Computed values

1. coincidence interface of tetragonal MoSi2(110) with two sheets of graphene, lattice-matched at 4:13 surface cells with a 13.9° twist, mismatch strain of 2.1% and 1.8% taken up by graphene: RPBE+D4 (remark: not checked against measurements; an idealized interface; its dispersion energy is unsure; its electronic or magnetic state is unsure) work of cleaving inside the MoSi2, leaving its interfacial layer attached 5.58 J/m²
2. coincidence interface of tetragonal MoSi2(110) with Ti(0001), heterointerface cell of 4:9 surface cells at 0.1°, Ti lattice strained to fit by 2.8% and 2.5%: RPBE (remark: not checked against measurements; an idealized interface) work of cleaving inside the MoSi2, leaving its interfacial layer attached 3.29 J/m²
3. coincidence interface of tetragonal MoSi2(110) with N-terminated WC-type TaN(0001), coincidence-site match of 4:9 surface cells, θ = 0.1°, TaN strain 2.8%, 2.5%: r²SCAN (remark: not checked against measurements; an idealized interface) work of cleaving inside the MoSi2, leaving its interfacial layer attached 4.00 J/m²